Calculated properties

According to r²SCAN+SOC, Sc3InGa2N6 [P3m1, No. 156] has an E_form of -1.10 eV per atom. At the HISS+SOC level, BaSnSb2O8 [P-3m1, No. 164] shows a calculated band-gap energy of 4.04 eV. According to HSE, MgLaNi2As2 [P-3m1, No. 164] has a density of electronic states g(E) within roughly 0.2 eV on either side of the Fermi level of 0.349 states/eV per atom. At the r²SCAN level, ScInSe3 [P21/m, No. 11] shows a static dielectric constant of 11.4.